Simulation summary

amorphous HfO2 with 6.7 OH/nm², reaction Si3H8 → SiH(SiH3)2* + H*, 1.19 nm² supercell by ωB97M-V//r2SCAN+rVV10 (remark: not checked against measurements; one patch of a glass that a learned potential made) -> reaction energy (from the separated reactants to the adsorbed products) 0.29 eV